Crystal	Symmetry	Functional	Remark	Formation enthalpy [eV per atom]
U4ReOsAl6	P-3m1	rVV10	doubtful: it includes the strain energy of another functional's geometry	-0.26
Ga7FeN	I4mm	GGA-PBEsol	-	0.18
LaPdGe2Si	I4mm	rev-vdW-DF2	doubtful: it includes the strain energy of another functional's geometry	-0.73
Sc6RuIr4	Immm	GGA-PBEsol	-	-0.84
In2Ga5Sb7	Cm	LDA	-	-0.13
Ag2CdSiS3Se	Cm	MS0	doubtful: it includes the strain energy of another functional's geometry	-0.42
V5S8	C2/m	PET-OMat-S (machine-learned potential)	-	-0.95
Rb2InBr5	P4/mmm	PET-MAD-S 1.6 (machine-learned potential)	-	-1.64
SrLa2Cu4Ag2	Amm2	r²SCAN	-	-0.17
Ge2Si7C	R3m	SCAN+rVV10	doubtful: it includes the strain energy of another functional's geometry	0.21
Cu2GeO3	Cc	r2SCAN+D3(BJ)	-	-0.97
Ba3Pb5Si4O16	Pm	LDA	doubtful: it includes the strain energy of another functional's geometry	-2.62
CoRhAs2P2	Pc	AM05	doubtful: it includes the strain energy of another functional's geometry	-0.54
Hf7C2N5	I4/mmm	PET-OMat-S (machine-learned potential)	-	-1.62
CuHg2GaTe2S2	C2	r²SCAN	-	-0.33
Ta2Nb3Fe	Cm	PET-OMat-S (machine-learned potential)	-	0.01
InGa4BAs6	Pm	LDA	-	-0.14
Zn2GeO4	I-42d	SevenNet-0 (machine-learned potential)	-	-1.59
PdTa2Te6	C2/m	optPBE-vdW	doubtful: it includes the strain energy of another functional's geometry	-0.30
V3WRu2	Cmmm	PET-OMat-S (machine-learned potential)	-	-0.22
ordered InAs0.25Sb0.75	C2/m	r²SCAN	-	-0.07
K2LiSb	Cmcm	GGA-PBEsol	-	-0.47
In3Ga5P8	Fmm2	LDA	doubtful: it includes the strain energy of another functional's geometry	-0.31
Fe3Ir	R-3m	SevenNet-l3i5 (machine-learned potential)	-	0.03
Mn2CoNi3Au2N	Fmm2	OFR2	doubtful: it includes the strain energy of another functional's geometry	-0.11
La2Rh2Pd	Immm	r2SCAN+SOC	doubtful: it includes the strain energy of another functional's geometry	-0.77
Nb6CoRh	Pm-3	MS0	-	-0.18
SnZrO3	R-3	r2SCAN+rVV10	-	-2.71
Zr3PtCu2Al3	P-62m	GGA-PBEsol	-	-0.67
Ba2AgCu	R3m	SG4	doubtful: it includes the strain energy of another functional's geometry	-0.08
MgNb2Rh3	P4/mmm	GGA-PBEsol	-	-0.44
Ca2CuNiSi4	Imm2	PET-OMat-S (machine-learned potential)	-	-0.42